Ca2Zn3Ga4Sn in P-4m2 was studied in DFT-PBEsol, where its density of states within about 0.4 eV of the Fermi energy equals 0.255 states/eV per atom. A substitutional copper impurity at the palladium site (Cu_Pd) in Sc₄Ru₃Pd in P4/mmm (1-in-4 replacement) was studied in DFT (r2SCAN), where its density of states within about 0.4 eV of the Fermi energy equals 0.500 states/eV per atom. Sc₃Ga in Pm3̄m was studied in DFT (r2SCAN), where its density of states within about 0.4 eV of the Fermi energy equals 1.343 states/eV per atom. Au₄In₃Sn₂Sb in P3m1 was studied in MS-B86bl, where its density of states within about 0.4 eV of the Fermi energy equals 0.375 states/eV per atom.